Computed values

HSE06 on r²SCAN geometries gives an H atom (of a hydroxyl; nearest O at 0.967 and 2.44 Å; its O has Zn at 1.98 Å (which has 5 O), Zn at 2.14 Å (5 O), In at 2.36 Å (6 O)) at interstitial H (charge -1; as a hydroxyl; nearest metals Zn at 2.5 Å, Zn at 2.5 Å, Ga at 2.7 Å, In at 2.9 Å and Ga at 3.0 Å) in am-InGaZnO4 (remark: such values missed their lab check, which had only other elements; a learned potential made the glass; it may ionize in a larger cell; metals trap two of the electrons, and in HSE06 such forms are almost never as stable as charge +1) a NQCC C_Q for ²H of 0.302 MHz and a quadrupolar asymmetry parameter ηQ of 0.03.